First-principles data

Crystal	Symmetry	System	Method	Remark	Result	experiment
SnSiSSe3	P21/m	on the lattice of SnGeSSe3	HSE06+D3	-	mean distance to the closest neighbouring atom 2.473 Å; average nearest-neighbor distance at the 6-coordinate Si site 2.465 Å	-
Er2CCl2	P-3m1, trigonal	-	HSE06+D3(BJ)	-	hole eff. mass (directional harmonic avg.) 0.977 m_0; largest local spin magnetic moment μ_spin 2.991 Bohr magnetons	-
calcium indate	I4/mmm, tetragonal	-	DFT (PBEsol)	-	average volume per atom 13.0 Å^3/atom	-
Ga7P2As3Sb2	Cm, monoclinic	-	DFT (r2SCAN)	-	shortest center-to-vertex distance in the As coordination polyhedron 2.452 Å; distance from arsenic to the furthest atom in its first coordination sphere 2.487 Å	-
Cd5ZnSe5Te	P3, trigonal	-	DFT (r2SCAN)	-	calculated energy band gap 1.05 eV	-
Pb2NbIrO6	Fm-3m, cubic	-	SevenNet-l3i5 (machine-learned potential)	without LO-TO splitting	highest phonon wavenumber at q = 0 (without LO–TO splitting) 780 cm⁻¹	-
Nb3MoRu2	P4/mmm, tetragonal	-1% biaxial strain in the (001) plane	hybrid DFT (HSE06)	-	calculated energy band gap 0.00 eV	-
Ti5Ga	Cmmm, orthorhombic	-	DFT (r2SCAN)	-	near-Fermi-level density of states (DOS, window half-width ≈ 0.2 eV) 1.188 states/eV per atom; Voigt–Reuss–Hill shear modulus 51.96 GPa; VRH-averaged elastic modulus E 136.0 GPa; Poisson's ratio (Voigt–Reuss–Hill average) 0.309; longitudinal sound speed in the polycrystalline material 6.029 km s⁻¹; polycrystalline shear wave velocity 3.171 km s⁻¹	-
EuCa6	R-3, rhombohedral	+2.4% biaxial strain in the (0001) plane, other dimensions held	hybrid DFT (HSE06)	-	calculated energy band gap 0.00 eV	-
MnPt7Si2	I4/mmm, tetragonal	-	PET-OMat-S (machine-learned potential)	-	elastic stiffness c44 72.00 GPa; Poisson's ratio (Voigt–Reuss–Hill average) 0.334; longitudinal sound speed in the polycrystalline material 4.343 km s⁻¹; polycrystalline shear wave velocity 2.168 km s⁻¹; Debye temperature (elastic) 290.1 K	-
HoInSe2	R-3m	-	PET-OMat-S (machine-learned potential)	without LO-TO splitting	highest phonon wavenumber at q = 0 (without LO–TO splitting) 157 cm⁻¹	-
SrMnZn3	Pm-3m, cubic	-	DFT (r2SCAN)	not the ground state	bulk modulus K 42 GPa	-
chalcopyrite silver indium selenide	I-42d, tetragonal	+2.4% uniaxial strain along [001]	evGW0@r2SCAN	-	absorption edge at α = 10 μm⁻¹ 2.096 eV; optical reflectance for 589 nm light 25.31 %; index of refraction n for 589 nm light 2.939; k at 589 nm 0.473; index of refraction n for 193 nm light 2.408; k at 193 nm 1.639	unstrained AgInSe2 (chalcopyrite, I-42d): refractive index 2.62 (at 10600 nm)
ScSbS	P4/nmm, tetragonal	+3% uniaxial strain along [001]	hybrid DFT (HSE06)	-	near-Fermi-level density of states (DOS, window half-width ≈ 0.2 eV) 0.061 states/eV per atom	-
RuPt2Ni2Ga5	P4mm, tetragonal	-	WC	doubtful: it includes the strain energy of another functional's geometry	formation energy per atom -0.44 eV/atom	-
Al5PtNi2	I4/mmm, tetragonal	on the lattice of Fe5PtNi2	HSEsol	-	calculated energy band gap 0.00 eV	-
Ba3Sc2HfO9	P-3m1, trigonal	-1% biaxial strain in the (0001) plane	DFT (r2SCAN)	-	near-Fermi-level density of states (DOS, window half-width ≈ 0.4 eV) 0.786 states/eV per atom; ΔE vs. the undeformed cell 2.475 meV/atom; direction-averaged in-plane stress σ_ip (positive for tension) -2.442 GPa	-
C10H4Br2N4S4	P21/c	at 2 GPa	rVV10	-	lowest optical-branch frequency at the BZ center (negative for an imaginary mode) 37.18 cm⁻¹	-
C4H5BrClN3	P-1, triclinic	at 1 GPa	r2SCAN+D3(BJ)	without LO-TO splitting	highest phonon wavenumber at q = 0 (without LO–TO splitting) 3524 cm⁻¹	-
MnNi5Cu6	Immm, orthorhombic	-	DFT (r2SCAN)	-	near-Fermi-level density of states (DOS, window half-width ≈ 0.4 eV) 0.853 states/eV per atom; spin polarization near the Fermi level -44.38 %; largest local spin magnetic moment μ_spin 3.853 Bohr magnetons	-
HfCuIn	P-62m	+1.5% biaxial strain in the (0001) plane	r2SCAN-L	-	average volume per atom 18.3 Å^3/atom	-
SnPb4S2Te3	I4mm, tetragonal	-1.6% biaxial strain in the (001) plane	DFT (r2SCAN)	-	average volume per atom 30.8 Å^3/atom	-
tetraindium tritelluride	Pnnm, orthorhombic	-	hybrid DFT (HSE06)	-	calculated energy band gap 0.52 eV	band gap 0.48 eV (In4Se3 type, orthorhombic, direct)
Ti2ScN	R-3m, rhombohedral	on the lattice of Ti2GaN	hybrid DFT (HSE06)	-	near-Fermi-level density of states (DOS, window half-width ≈ 0.2 eV) 0.621 states/eV per atom; average v_F 3.218 10⁵ m/s; Voigt–Reuss–Hill shear modulus 77.11 GPa; VRH-averaged elastic modulus E 206.0 GPa; elastic stiffness c11 382.4 GPa; elastic stiffness c12 104.8 GPa	-